An O atom (bonded to 1 In and 3 Zn; 2.96 Å from the defect) at an O vacancy (charge 0; the missing O was bonded to 3 In; nearest metals In at 1.9 Å, In at 2.0 Å, In at 2.1 Å, Zn at 2.9 Å and Ga at 3.4 Å) in amorphous phase of InGaZnO<sub>4</sub> (3 K/ps quench) was studied in r²SCAN (remark: such values missed their lab check; a learned potential made the glass), where its quadrupole coupling C_Q of ¹⁷O equals -2.68 MHz and its field-gradient asymmetry η equals 0.82.
The reaction Si-O + HBr → Si-Br + H-O of one molecule with one Si-O bond in porous organosilicate glass (SiCOH) with two methyl groups to three Si (modelled as Si27C18O45H54) (at one 1.62 Å bond picked as typical, with the attacked Si bonded to 3 O and 1 C, and the leaving O to 2 Si at an angle of 141° to the bond) was studied in transition-state theory on r2SCAN+rVV10 (remark: not checked against measurements; the glass is a bond-switching model; rough, as the saddle's unstable mode wasn't resolved; no tunnelling or back reaction), where its log10 of the prefactor in s⁻¹ (including the zero-point term, 25 °C) equals 10.4, its log10 of the rate constant in s⁻¹ (once the molecule is beside the bond, 400 °C) equals 0.3, its log10 of the rate per bond in s⁻¹ (in equilibrium with the gas at 1 bar, 400 °C) equals -4.4, its log10 of the prefactor in s⁻¹ (including the zero-point term, 400 °C) equals 11.0, its log10 of the rate constant in s⁻¹ (once the molecule is beside the bond, 900 °C) equals 5.0 and its log10 of the rate per bond in s⁻¹ (in equilibrium with the gas at 1 bar, 900 °C) equals -0.4.
HfCl4 adsorbed on a full inhibitor layer of iodoethane (bound by EtI → C2H5* + I*; 2.7 per nm²), less one molecule per cell, on bare Cu(111) (1.48 nm² cell) was studied in optB88-vdW//r2SCAN+rVV10 (remark: not checked against measurements), where its molecular adsorption energy (negative if bound) equals -1.08 eV.
Within PBEsol ΔSCF on r2SCAN+rVV10 geometries, an O atom (bonded to S, and to Ir of the surface; one of 2 alike) of intact adsorbed SO2 on Ir(111)-(2×2) with 0.25 ML of O in fcc sites (coverage 0.98 per nm²) (remark: a bond of the surface opens) is found to have a core-level O 1s binding energy (from the Fermi level, calibrated to one measured line) of 530.62 eV.
aqueous [Ta(NO3)(OH)4(H2O)] (distorted octahedral, singlet, ligand bound by 1 O; ligand, in any protonation state: nitrate) was studied in ωB97M-V/SMD//B3LYP-D4 with no outer waters, where its HOMO energy equals -10.765 eV, its LUMO energy (may be a diffuse state) equals 0.548 eV, its continuum solvation energy equals -121.2 kJ/mol and its dipole moment equals 8.96 D.
The reaction Mo(PhEt)2 → C16H19Mo* + H* (by C-H scission; Mo(PhEt)2 = bis(ethylbenzene)molybdenum) at a full inhibitor layer of butanal (bound by butanal → C4H7O* + ½ H2; 4.0 per nm²) on W(110) (clean surface) (1.48 nm² cell) was studied in rev-vdW-DF2//r2SCAN+rVV10 (remark: not checked against measurements), where its transition-state energy (relative to the separated reactants) equals 1.58 eV, its activation barrier (from the adsorbed state) equals 2.25 eV, its shift of the transition-state energy by the inhibitor (inhibited less uninhibited surface, each at its best site) equals 4.83 eV and its reaction energy (from the separated reactants to the adsorbed products) equals 0.70 eV.
An O atom (of a hydroxyl; neighbours Zn at 1.94 Å (which has 4 O), Zn at 2.03 Å (5 O), Zn at 2.07 Å (4 O); H at 1.020 Å; 1.02 Å from the defect) at interstitial H (charge +1; as a hydroxyl; nearest metals Zn at 2.2 Å, Zn at 2.4 Å, Zn at 2.4 Å, Ga at 2.6 Å and Zn at 2.8 Å) in a-InGaZnO (In:Ga:Zn = 1:3:6) was studied in LAK ΔSCF on r2SCAN geometries (remark: a learned potential made the glass; includes a lasting rearrangement of the glass; without the cell's charged background, about 0.2 eV higher per unit of positive charge), where its core-level O 1s binding-energy shift (relative to its element's mean in the defect-free film) equals 1.36 eV.
Within rev-vdW-DF2, Ru(cyclo[C(C(CH3)2)CHCHC(CH3)CHCH]) adsorbed on Ru(0001) is found to have a shortest bond from adsorbate Ru to surface Ru of 2.38 Å, a shortest bond from adsorbate C to surface Ru of 2.14 Å, a longest C-C bond length within the adsorbate of 1.53 Å and a Ru-C bond length within the adsorbate of 2.14 Å.
the gas-phase ligand exchange MoF5 + SiH2Cl2 → MoClF4 + SiH2ClF was studied in ωB97X-D3(BJ), where its Mo-F distance (reacting bond in the first reactant) equals 1.81 Å, its Mo-F Mayer bond order (reacting bond in the first reactant) equals 0.96, its Hirshfeld charge on the Mo in the first reactant equals 1.08 e, its Si-Cl distance (reacting bond in the second reactant) equals 2.04 Å, its Si-Cl Mayer bond order (reacting bond in the second reactant) equals 1.18 and its Hirshfeld charge on the Si in the second reactant equals 0.35 e.
An O vacancy complexed with an Al dopant on a Hf site in baddeleyite-type HfO<sub>2</sub> (charge +2, spin 1/2, on the O site with 3 Hf at a mean 2.08 Å, about C1 symmetry, nucleus: Hf with 6 O at 2.02 to 2.18 Å, 2.13 Å from the atom with the most spin) was studied in HSE, where its net spin on the atom (in its Voronoi cell) equals -0.014 electrons, its net s spin on the atom (in its PAW sphere) equals -0.001 electrons, its net p spin on the atom (in its PAW sphere) equals -0.001 electrons and its net d spin on the atom (in its PAW sphere) equals -0.014 electrons.
Within B3LYP-D4/C-PCM, the aqueous reaction between HF and SiF<sub>3</sub>-CH(SiH<sub>3</sub>)<sub>2</sub> (a cluster analogue of SiC or SiCO) that breaks the Si–C linkage (3 further explicit waters, etchant at 1 mol/L, associative path) (remark: this method missed its lab check) is found to have a Gibbs energy rise at 25 °C (between the two points that set ωB97M-V's barrier) of 164.8 kJ/mol.
A vacancy of B in BN (F-43m) (in its lowest form at each charge) was studied in DD-r2SCAN (remark: not checked against measurements), where its transition level above valence band (-1/-2) equals 3.26 eV, its pressure coefficient of the transition level's height above the valence band (-1/-2) equals 5 meV/GPa and its pressure coefficient of the transition level's depth below the conduction band (-1/-2) equals -2 meV/GPa.
Within HSE06+rVV10 on r2SCAN+rVV10 geometries, one Fe atom on free-standing monolayer 1H-MoS2 with one S vacancy in the upper face (remark: the same calculation in r2SCAN+rVV10 missed its lab check) is found to have a binding energy (at its deepest site, against the free atom, positive if bound) of 3.41 eV, an energy relative to the free atom (at the transition state for passing through) of 0.73 eV, an energy relative to an adatom on the pristine sheet (at its deepest site) of -2.37 eV and an energy relative to an adatom on the pristine sheet (at the transition state for passing through) of 1.77 eV.
the gas-phase reaction GaCl2(NEt2) → GaHCl2 + EtN=CHMe was studied in transition-state theory on r2SCAN-D4//PBE0-D3(BJ) (remark: not checked against measurements), where its log10 of the high-pressure rate constant in s⁻¹ (200 °C) equals -3.4, its log10 of the high-pressure rate constant in s⁻¹ (300 °C) equals -0.4 and its log10 of the high-pressure rate constant in s⁻¹ (400 °C) equals 1.6.
Within binary-encounter-Bethe (BEB) theory on Hartree-Fock orbitals with an ωB97M-V threshold, gaseous Ni(CO)(PMe3) (name: carbonyl(trimethylphosphine)nickel) (remark: not checked against measurements; its ionization threshold is unsure; Hartree-Fock's electronic state may differ from DFT's) is found to have a peak total electron-impact ionization cross section of 18.3 Å² and an electron energy at the peak of the ionization cross section of 85 eV.
Within r2SCAN ΔSCF on r2SCAN+rVV10 geometries, a surface Si atom (bonded to 3 O, and to C of the adsorbate; 1.0 Å below the adsorbate-free surface's top heavy atom) beside reacted CF2 (turned into CHF2O (with OH from the slab, on Si)) on α-quartz SiO2(0001) with 9.7 geminal silanols per nm² (coverage 0.70 per nm²) (remark: its lab check passed, but had no case like this; other products may be lower) is found to have a core-level Si 2p3/2 binding energy (from the vacuum level of the adsorbate-free surface, calibrated to one measured line) of 108.28 eV, a core-level Si 2p3/2 binding-energy shift (relative to the substrate's own line) of -0.41 eV, an initial-state part of the Si 2p3/2 shift (relative to the substrate's own line) of -0.35 eV and a final-state (screening) part of the Si 2p3/2 shift (relative to the substrate's own line) of -0.06 eV.
the reaction MoBr* → Mo* + Br* on Mo/N-terminated β-Mo2N(001) was studied in harmonic transition-state theory on optB88-vdW//rev-vdW-DF2 (remark: the same calculation in rev-vdW-DF2 missed its lab check on barriers), where its log10 of the forward rate constant in s⁻¹ (200 °C) equals 8.8, its log10 of the forward rate constant in s⁻¹ (300 °C) equals 9.5, its log10 of the forward rate constant in s⁻¹ (400 °C) equals 9.9 and its log10 of the backward rate constant in s⁻¹ (300 °C, per site at unit coverages) equals 10.7.
Within rev-vdW-DF2, H adsorbed on Mo(110) (1.8 H atoms/nm², most stable site) is found to have a vibrational frequency of H in the fixed host (lowest of three modes) of 813 cm⁻¹, a vibrational frequency of H in the fixed host (middle of three modes) of 816 cm⁻¹ and a vibrational frequency of H in the fixed host (highest of three modes) of 1115 cm⁻¹.
Sc-substituted polar orthorhombic Hf<sub>0.5</sub>Zr<sub>0.5</sub>O<sub>2</sub> with Sc on 6.25% of cation sites, having compensating vacancies on 1.56% and uncompensated vacancies on 1.56% of its O sites (stress-free, one quasi-random Hf15Zr15Sc2O62 cell, single domain, axis 1 the long one and 3 along the polarization as counted from fluorite) was studied in GGA-PBEsol (remark: not checked against measurements), where its piezoelectric constant e33 equals -1.45 C/m², its piezoelectric constant e31 equals -1.31 C/m², its piezoelectric constant e32 equals -1.47 C/m², its piezoelectric constant e15 equals -0.21 C/m² and its piezoelectric constant e24 equals 0.64 C/m².
Ti-substituted Pca2₁ ZrO<sub>2</sub>, 6.25% of cation sites ((001) film at -3% biaxial strain, one quasi-random Zr30Ti2O64 cell) was studied in r2SCAN+rVV10 (remark: not checked against measurements), where its theoretical band gap (counting any defect levels) equals 3.46 eV.
substitutional F at the O site in an amorphous Al<sub>2</sub>O<sub>3</sub> stack between W(110) electrodes with 6.2 extra O/nm² (1.8 Å from the electrode's outer plane at interface 1, at a site bonded to 1 Al + 3 W, 8.8×10¹³ per cm²) was studied in GGA-PBEsol (remark: one site in one model; the defect moves or rebonds away from this site), where its number of Bader electrons that the electrode gains from the defect equals 0.45 and its Bader charge of the F atom equals -0.84 e.
A surface Ni atom (bonded to 6 Al and 4 Ni, and to 2 C of the adsorbate; 0.1 Å above the adsorbate-free surface's top heavy atom; one of 2 alike) beside intact adsorbed CpH on clean NiAl(110) (coverage 1.08 per nm²) was studied in PBEsol ΔSCF on r2SCAN+rVV10 geometries (remark: its lab check passed, but had no case like this), where its core-level Ni 2p3/2 binding energy (from the Fermi level, calibrated to one measured line) equals 852.99 eV and its core-level Ni 2p3/2 binding-energy shift (relative to the substrate's own line) equals 0.12 eV.
Within RPBE//rev-vdW-DF2, cyclo[C(CH<sub>3</sub>)CH<sub>2</sub>CH<sub>2</sub>CH<sub>2</sub>CH]* → cyclo[C(CH<sub>3</sub>)CH<sub>2</sub>CH<sub>2</sub>CHCH]* + H* on Si-terminated PtSi(011) (b < a < c) (remark: not checked against measurements) is found to have a reaction energy (each species adsorbed separately) of -0.04 eV.
As hopping between interstitial positions in Si<sub>2</sub>N<sub>2</sub>O (Cmc2<sub>1</sub>) (path: the lowest for long-range travel along one line, charge -1) was studied in DD-r2SCAN (remark: not checked against measurements), where its migration barrier equals 0.74 eV.